{"compound": "pristine W(110)", "system": "reaction [C8H17S]* + MoCl5 → Cl* + [C8H17S]MoCl4* at a full inhibitor layer of 1-octanethiol (bound by OctSH → C8H17S* + ½ H2; 6.1 per nm²), less one molecule per cell,, 1.48 nm² of surface per supercell", "method": "optB88-vdW//r2SCAN+rVV10", "remark": "not checked against measurements; the top may be a constrained point on the way into the layer", "E_TS relative to the separated reactants [eV]": -0.42}
{"compound": "a-Ta2O5 at 4.7 OH nm⁻² with surface-bound O-Ru(EtCp)* from the Ru(EtCp)(pyrrolyl) + O-H* ligand-exchange step with pyrrole elimination", "system": "H2 adsorbed, in-plane cell area 1.27 nm², pressure of the gas 10 Pa", "method": "transition-state theory on HSE06-D3(BJ)//r2SCAN+rVV10", "remark": "not checked against measurements; one patch of a glass that a learned potential made; the slab has a lower form", "log10 θ_eq of the intact molecule at 250 °C, neglecting reactions": -7.5}
{"compound": "Cu2O(100) with 5.6 bridging OH/nm² (model of native copper oxide)", "system": "reaction Si(nPr)(OMe)3 → Si(nPr)(OMe)2* + OMe* (with one of the surface's OH pulled off it and onto the Si in the product's settled form, so that the unit has no bond to the surface; Si(nPr)(OMe)3 = trimethoxy(propyl)silane), 1.43 nm² of surface per supercell", "method": "r2SCAN+rVV10", "remark": "this method missed its lab check on barriers; a lower path may exist", "activation energy E_a referenced to the adsorbed state [eV]": 1.05, "E_TS relative to the separated reactants [eV]": -0.08}
{"compound": "hydroxyl-covered (-111) face of monoclinic-phase HfO2 with 2.3 singly coordinated and 2.3 bridging OH species per nm²", "system": "reaction O-H* + MoCl5 → O-MoCl4* + HCl (with that O pulled off the surface), in-plane cell area 1.31 nm², pressure of the gas 10 Pa", "method": "transition-state theory on rev-vdW-DF2//r2SCAN+rVV10", "remark": "this method missed its lab check on sticking probabilities; a lower path may exist; other bonds change too; with estimated vibrations", "log10 of the reverse rate constant in s⁻¹ at 250 °C": -0.1, "base-10 logarithm of the reactive sticking coefficient, 250 °C": 0.0}
{"compound": "amorphous SiO2 with 4.1 OH per nm²", "system": "Mo(CO)6 adsorbed on a full inhibitor layer of octylphosphonic acid (bound by OctPO3H2 + OH* → PC8H18O3* + H2O; 4.1 per nm²), 1.45 nm² cell, gas at 10 Pa", "method": "transition-state theory on HSE06-D3(BJ)//r2SCAN+rVV10", "remark": "not checked against measurements; one patch of a glass that a learned potential made; the slab has a lower form; with estimated vibrations", "log10 θ_eq of the intact molecule at 250 °C, neglecting reactions": -8.3}
{"compound": "(0001) face of beta-Si3N4 carrying 6.0 silicon-hydrogen bonds and 6.0 NH groups per square nanometre", "system": "reaction Si-H* + Hf(NMe2)4 → Si-NMe2* + HfH(NMe2)3 (Hf(NMe2)4 = tetrakis(dimethylamido)hafnium), in-plane cell area 1.50 nm², pressure of the gas 10 Pa", "method": "transition-state theory on HSE06-D3(BJ)//r2SCAN+rVV10", "remark": "r2SCAN+rVV10 missed its lab check on sticking probabilities; with estimated vibrations", "base-10 logarithm of the unimolecular rate constant from the adsorbed state in s⁻¹ at 250 °C": -2.7}
{"compound": "Co(0001), with a full layer of H in fcc hollows", "system": "MoO2Cl2 adsorbed, 0.84 nm² cell", "method": "transition-state theory on r2SCAN+rVV10", "remark": "not checked against measurements; another reaction may be faster", "activation energy for molecular desorption from the Arrhenius equation at 250 °C [eV]": 0.35, "log10 of the pre-exponential for desorption of the adsorbed molecule without reaction, in s⁻¹, at 250 °C": 16.2, "log10 of the molecular desorption rate constant in s⁻¹ at 150 °C": 12.0, "log10 of the molecular desorption rate constant in s⁻¹ at 250 °C": 12.8}
{"compound": "(0001)-oriented wurtzite ZnO with a hydroxyl-terminated surface carrying 5.6 bridged OH groups/nm²", "system": "reaction O-[C3H9Si]* + HfCl4 → O-HfCl3* + [C3H9Si]Cl at a full inhibitor layer of (dimethylamino)trimethylsilane (bound by SiMe3(NMe2) + H* → SiC3H9* + C2H7N; 2.8 per nm²), in-plane cell area 1.44 nm², pressure of the gas 10 Pa", "method": "transition-state theory on rev-vdW-DF2//r2SCAN+rVV10", "remark": "not checked against measurements; from a constrained structure, not a true saddle; the polar slab has an unscreened field; the top may be a constrained point on the way into the layer; with estimated vibrations", "log10 of the net turnover frequency in s⁻¹ at 150 °C, neglecting competing reactions": -6.7, "log10 of the net turnover frequency in s⁻¹ at 250 °C, neglecting competing reactions": -5.6, "log10 of the net turnover frequency in s⁻¹ at 350 °C, neglecting competing reactions": -4.8}
{"compound": "TiN (100), bare", "system": "reaction Ru(EtCp)2 → C14H17Ru* + H* (by C-H scission, on the surface's metal atoms; Ru(EtCp)2 = bis(ethylcyclopentadienyl)ruthenium) at a full inhibitor layer of 2,2,6,6-tetramethyl-3,5-heptanedione (enol) (bound by Hthd → C11H19O2* + ½ H2; 1.7 per nm²), less one molecule per cell,, in-plane cell area 1.78 nm², pressure of the gas 10 Pa", "method": "transition-state theory on optB88-vdW//r2SCAN+rVV10", "remark": "not checked against measurements; a higher saddle may lie on the way; assumes that the H is carried off; no saddle was found; other bonds change too; the products lie above the transition state; with estimated vibrations", "log10 of the net turnover frequency in s⁻¹ at 150 °C, neglecting competing reactions": 0.5, "log10 of the net turnover frequency in s⁻¹ at 250 °C, neglecting competing reactions": 2.6, "log10 of the net turnover frequency in s⁻¹ at 350 °C, neglecting competing reactions": 2.2}
{"compound": "pristine Cu(111)", "system": "(cyclopentadienyl)tris(dimethylamido)hafnium adsorbed on a full inhibitor layer of butanoic acid (bound by nPrCOOH → C4H7O2* + ½ H2; 6.1 per nm²), 1.48 nm² of surface per supercell", "method": "r2SCAN+rVV10", "remark": "not checked against measurements", "molecular adsorption energy (negative if bound) [eV]": -0.55}
{"compound": "amorphous Al2O3 with 7.2 OH/nm²", "system": "reaction [C2H5O]* + Mo(NtBu)2(NMe2)2 → NMe2* + [C2H5O]Mo(NtBu)2(NMe2) (Mo(NtBu)2(NMe2)2 = bis(tert-butylimido)bis(dimethylamido)molybdenum) at a full inhibitor layer of ethanol (bound by EtOH + OH* → C2H5O* + H2O; 5.4 per nm²), less one molecule per cell,, in-plane cell area 1.11 nm², pressure of the gas 10 Pa", "method": "transition-state theory on optB88-vdW//r2SCAN+rVV10", "remark": "not checked against measurements; crowded by its periodic images; from a constrained structure, not a true saddle; one patch of a glass that a learned potential made; the constraint may raise the top; the slab has a lower form; with estimated vibrations", "base-10 logarithm of the unimolecular rate constant from the adsorbed state in s⁻¹ at 250 °C": -7.8}
{"compound": "pristine Ru(0001)", "system": "reaction [C8H17S]* + HfCp(NMe2)3 → NMe2* + [C8H17S]Hf(C5H5)(NMe2)2 (HfCp(NMe2)3 = (cyclopentadienyl)tris(dimethylamido)hafnium) at a full inhibitor layer of 1-octanethiol (bound by OctSH → C8H17S* + ½ H2; 5.7 per nm²), less one molecule per cell,, in-plane cell area 1.57 nm², pressure of the gas 10 Pa", "method": "transition-state theory on r2SCAN+rVV10", "remark": "not checked against measurements; from a constrained structure, not a true saddle; the final products' energy is unknown; the reference layer relaxed to a lower form; with estimated vibrations", "log10 of the net turnover frequency in s⁻¹ at 150 °C, neglecting competing reactions": -65.3, "log10 of the net turnover frequency in s⁻¹ at 250 °C, neglecting competing reactions": -54.1, "log10 of the net turnover frequency in s⁻¹ at 350 °C, neglecting competing reactions": -46.5}